Calculated properties

Task: estimate the HSE06 hybrid DFT result for an In-on-Pb substitution in Hg3PbTe4 (space group P-43m, no. 215) (1 out of 4) (remark: doubtful).
Answer: computed largest gap near EF 0.377 eV and computed HOMO-LUMO energy gap ΔEHL 0.000 eV

Task: estimate the HSE06 hybrid DFT result for a Sn-on-Ga substitution (site 4 of 7) in Ga7P3As4 (space group Imm2, no. 44) (1 out of 14).
Answer: computed largest gap near EF 1.284 eV and computed HOMO-LUMO energy gap ΔEHL 0.000 eV

Task: estimate the DSH result for a S-on-O substitution in Lu2BaO4 (space group I4_1/amd, no. 141) (1 out of 16).
Answer: computed largest gap near EF 5.591 eV and computed HOMO-LUMO energy gap ΔEHL 5.591 eV

Task: estimate the HSE06 hybrid DFT result for Zr substituting for Ti (site 1 of 2) in Ba4Ti3O10 (space group Fmm2) (1 in 6).
Answer: computed largest gap near EF 4.015 eV and computed HOMO-LUMO energy gap ΔEHL 4.015 eV

Q: What does r2SCAN meta-GGA give for cubic perovskite VCsF3?
A: The computed largest gap near EF is 2.822 eV and the computed HOMO-LUMO energy gap ΔEHL is 2.822 eV.

Measurements on undoped InCuS2 (chalcopyrite, I-42d) find a band gap of 1.53 eV (300 K).
Task: estimate the SOGGA result for a Ge-on-Cu substitution in CuAu-type InCuS2 (1 out of 8).
Answer: computed largest gap near EF 0.337 eV and computed HOMO-LUMO energy gap ΔEHL 0.000 eV

Task: estimate the DD-RSH-CAM result for Bi substituting for S in Na2HSI (space group P-1) (1 in 6) (remark: doubtful: the run may have ended in a false, metastable or unconverged electronic or spin state).
Answer: computed largest gap near EF 1.279 eV, computed HOMO-LUMO energy gap ΔEHL 0.000 eV, total spin moment per cell 0.500 μB and largest on-site spin moment 0.222 μB

Q: What does HSE06 hybrid DFT give for NaLi2H3N2 (space group Pm)?
A: The computed largest gap near EF is 2.508 eV and the computed HOMO-LUMO energy gap ΔEHL is 2.508 eV.

Task: estimate the HSE03 result for a neutral native Ru interstitial in hexagonal perovskite Ru2LaBa3O9 (30 atoms/cell) (remark: doubtful: the run may have ended in a false, metastable or unconverged electronic or spin state).
Answer: computed largest gap near EF 0.361 eV and computed HOMO-LUMO energy gap ΔEHL 0.000 eV

Q: What does HSE06 hybrid DFT give for a Sn-on-Al substitution (next to 4 As) in ordered In0.25Al0.75As0.75Sb0.25 (space group Pm, no. 6) (1 out of 12)?
A: The computed largest gap near EF is 1.023 eV and the computed HOMO-LUMO energy gap ΔEHL is 0.000 eV.

Measurements on undoped MgSe (zincblende, F-43m) find a band gap of 4.0 eV.
Q: What does HSEsol give for a Pt-on-Mg substitution in rock-salt MgSe (space group Fm-3m, no. 225) (1 out of 16)?
A: The computed largest gap near EF is 1.614 eV and the computed HOMO-LUMO energy gap ΔEHL is 1.614 eV.

Q: What does HSE06+D3 give for a Cl-on-N substitution (site 2 of 2) in AgC4N3 (space group Ima2, no. 46) (1 out of 12)?
A: The computed largest gap near EF is 3.030 eV and the computed HOMO-LUMO energy gap ΔEHL is 3.030 eV.